Computed values

compound	space group	case	method	remark	lowest principal value of the elastic dipole difference, saddle point minus orientation-averaged ground state (positive = expansive) [eV]	second-largest eigenvalue of the migration dipole tensor P_sad − ⟨P_gs⟩, ground state averaged over its orientations, positive sign for dilation [eV]	largest principal value of the saddle-point elastic dipole tensor relative to the orientationally averaged ground-state dipole tensor (positive for lattice expansion) [eV]
bcc W	-	vacancy-mediated Ta diffusion on the W sublattice, path: the lowest for long-range travel	r²SCAN	the same calculation in PBEsol missed its lab check	-4.7	4.4	5.3
hexagonal La2O3	P-3m1, no. 164	vacancy-mediated Sc diffusion on the La sublattice, path: the lowest for long-range travel within one plane, charge -3	DD-r2SCAN	a rival form or path lies close; not checked against measurements	-3.7	1.5	19.9
rock-salt TaC	Fm-3m	N migration by the vacancy mechanism, path: the lowest for long-range travel, on C's site, paired with a vacancy of C	RPBE	a rival form or path lies close; not checked against measurements	4.8	10.3	22.6
m-ZrO2	-	diffusion of interstitial Pt, path: the lowest for long-range travel along one line, charge +2	r²SCAN	a rival form or path lies close; not checked against measurements	-2.1	15.2	19.0
CuAu-I ordered InGaAs2	P-4m2	He migration by the interstitial mechanism, an ordered alloy, path: the lowest for long-range travel within one plane, charge 0	PBEsol	a rival form or path lies close; not checked against measurements	-1.6	1.8	2.3
alpha-Ti	-	diffusion of interstitial He, path: the lowest for long-range travel	RPBE	a rival form or path lies close; the same calculation in PBEsol missed its lab check	-0.8	0.0	1.7
cubic Sc2O3	Ia-3	In migration by the interstitial mechanism, path: the lowest for long-range travel, charge +3	r²SCAN	a rival form or path lies close; not checked against measurements	5.6	8.6	11.5
BN	F-43m, no. 216	diffusion of interstitial P, path: the lowest for long-range travel, charge +1	PBEsol	a rival form or path lies close; not checked against measurements	-16.1	5.3	19.9
wurtzite BeO	-	vacancy-mediated Ni diffusion on the Be sublattice, path: the lowest for long-range travel within one plane, charge -2	r²SCAN	a rival form or path lies close; the supercell may bias an open shell's anisotropy; not checked against measurements	-5.4	-0.8	12.5
rutile GeO2	P42/mnm	Pd migration by the interstitial mechanism, path: the lowest for long-range travel along one line, charge 0	r²SCAN	a rival form or path lies close; not checked against measurements	-7.3	2.2	5.5
cubic Y2O3	Ia-3, no. 206	diffusion of interstitial Mn, path: the lowest for long-range travel, charge +2	PBEsol	a rival form or path lies close; the supercell may bias an open shell's anisotropy; not checked against measurements	-8.4	1.2	3.6
sphalerite (ZnS)	-	vacancy-mediated Al diffusion on the Zn sublattice, path: the lowest for long-range travel, charge -1	PBEsol	not checked against measurements	-4.6	-2.4	1.6
sinoite (Si2N2O)	-	diffusion of interstitial Au, path: the lowest for long-range travel along one line, charge -1	PBEsol	a rival form or path lies close; not checked against measurements	-2.6	1.5	6.9
B3 AlAs	-	vacancy-mediated La diffusion on the Al sublattice, path: the lowest for long-range travel, charge -3	DD-r2SCAN	not checked against measurements	-12.7	1.5	3.0
α-CaF2	-	diffusion of interstitial Cr, path: the lowest for long-range travel, charge +3	r²SCAN	the supercell may bias an open shell's anisotropy; not checked against measurements	-2.4	2.2	10.4
cubic BAs	F-43m, no. 216	vacancy-mediated Zr diffusion on the B sublattice, path: the lowest for long-range travel, charge -2	r²SCAN	a rival form or path lies close; not checked against measurements	-19.3	0.2	17.4